DFT results

With r2SCAN, we obtain for the point defect P_Si (site 4 of 5) in Mo2Si5C7 [R3m, no. 160] (20% P doping) a lattice constant a of 3.076 Å, a lattice constant c of 55.87 Å, a mean distance from the doped site to its 4 nearest neighbours of 1.850 Å and a change in volume per atom of -1.098 %.
Calculations on the neutral point defect Al_Y in Y3AlO6 [R-3, no. 148] (40-atom supercell, elemental reference states) with r2SCAN yield a defect formation energy of 2.98 eV.
Calculations on SrRuAlO6 [P312, no. 149] with mBEEF yield a largest spin moment on one atom of 0.681 μB.
Calculations on the (11-20) facet of BaLaTe2 [R-3m, no. 166] (9.3 Å thick film) with r2SCAN+rVV10 yield a work function of 2.58 eV.
With PBEsol, we obtain for a vanadium-for-Mo substitution in MoPt2Si3 [Pmc21, no. 26] (site fraction 1/4) a density of states within about 0.4 eV of the Fermi level of 0.209 states/eV per atom.
Calculations on a neutral Ag-on-Cs antisite in Cs2LuAgCl6 [Fm-3m] (40-atom cell, from the pure elements) with r2SCAN yield a defect formation energy of 4.44 eV.
With PBEsol, we obtain for In substituting for Co in CsCl-type CoSi [Pm-3m] (1 in 16) a substitution energy of 5.33 eV.
Calculations on the neutral point defect v_Sc (6-fold site) in Sc3AlO6 [C2/m, no. 12] (40-atom supercell, elemental reference states) with r2SCAN yield a defect formation energy of 12.65 eV.